## amorphous Ga<sub>2</sub>O<sub>3</sub>, O atom (bonded to 3 Ga at 1.84 to 1.98 Å), pristine, quenched model 6
DFT (r2SCAN) results
remark: such values missed their lab check; a learned potential made the glass
quadrupole coupling C_Q of ¹⁷O: 6.45 MHz
field-gradient asymmetry η: 0.11

## amorphous mixed oxide of indium, gallium and zinc in the atomic proportions 1:3:6, O atom (bonded to 2 Ga and 1 Zn; 3.06 Å from the defect) at an O vacancy (charge +2; the missing O was bonded to 1 Ga and 2 Zn; nearest metals Zn at 1.8 Å, Ga at 2.4 Å, Zn at 2.5 Å, Zn at 2.7 Å and Ga at 2.8 Å)
DFT (r2SCAN) results
remark: such values missed their lab check; a learned potential made the glass; includes a lasting rearrangement of the glass
quadrupole coupling C_Q of ¹⁷O: 4.47 MHz
field-gradient asymmetry η: 0.21

## amorphous In-Ga-Zn oxide (In:Ga:Zn = 10:1:1), O atom (bonded to 3 In and 1 Zn; 3.61 Å from the defect) at interstitial H (charge +1; as a hydroxyl; nearest metals In at 2.6 Å, In at 2.6 Å, Zn at 2.7 Å, In at 2.8 Å and In at 3.3 Å)
HSE06 on r2SCAN geometries results
remark: such values missed their lab check; a learned potential made the glass
quadrupole coupling C_Q of ¹⁷O: 4.21 MHz

## amorphous mixed oxide of indium, gallium and zinc in the atomic proportions 1:2:1, O atom (bonded to 4 In; 2.77 Å from the defect) at an O vacancy holding two H (charge 0; as two H on metals; the missing O was bonded to 2 In, 1 Ga and 1 Zn; nearest metals Zn at 2.1 Å, In at 2.2 Å, Ga at 2.3 Å, In at 2.4 Å and In at 3.3 Å)
DFT (r2SCAN) results
remark: such values missed their lab check; a learned potential made the glass
quadrupole coupling C_Q of ¹⁷O: -2.00 MHz
field-gradient asymmetry η: 0.58

## In-Ga-O in the amorphous phase (In:Ga at. ratio 2:1), O atom (bonded to 3 In; 3.93 Å from the defect) at interstitial H (charge -1; as H on metal; nearest metals In at 1.8 Å, In at 2.0 Å, In at 2.1 Å, Ga at 3.2 Å and In at 3.5 Å)
HSE06 on r2SCAN geometries results
remark: such values missed their lab check; a learned potential made the glass; usually not the lowest form at this charge
quadrupole coupling C_Q of ¹⁷O: 5.56 MHz

## amorphous Ga-Zn oxide (Ga:Zn = 1:1), O atom (bonded to 2 Ga; to 2 Ga and 1 Zn without the defect; 1.58 Å from the defect) at interstitial H (charge -1; as a hydroxyl; nearest metals Zn at 2.2 Å, Ga at 2.5 Å, Zn at 2.5 Å, Zn at 2.7 Å and Ga at 3.0 Å)
HSE06 on r2SCAN geometries results
remark: such values missed their lab check; a learned potential made the glass; metals trap two of the electrons
quadrupole coupling C_Q of ¹⁷O: -5.44 MHz

## amorphous In-Zn oxide (In:Zn = 1:5), O atom (bonded to 1 In and 3 Zn; 2.94 Å from the defect) at an O vacancy holding one H (charge +1; as H on metal; the missing O was bonded to 4 Zn; nearest metals Zn at 1.9 Å, Zn at 2.0 Å, Zn at 2.1 Å, Zn at 3.1 Å and Zn at 3.1 Å)
LAK on r2SCAN geometries results
remark: such values missed their lab check; a learned potential made the glass
quadrupole coupling C_Q of ¹⁷O: -1.40 MHz

## amorphous mixed oxide of indium, gallium and zinc in the atomic proportions 2:3:1, O atom (bonded to 2 In and 2 Ga; 3.85 Å from the defect) at interstitial H (charge +1; as a hydroxyl; nearest metals Ga at 2.4 Å, Ga at 2.5 Å, In at 2.7 Å, Ga at 2.9 Å and Ga at 3.0 Å)
LAK on r2SCAN geometries results
remark: such values missed their lab check; a learned potential made the glass
quadrupole coupling C_Q of ¹⁷O: 1.74 MHz